Calculated properties

Al<sub>4</sub>GaAsSb<sub>4</sub> (space group R3m)
functional: DFT-PBEsol
lowest optical phonon at the zone centre (negative if imaginary): 36.05 cm⁻¹

Cs<sub>3</sub>ClBr<sub>2</sub> (space group P-3m1)
functional: rSCAN
formation energy: -2.10 eV/atom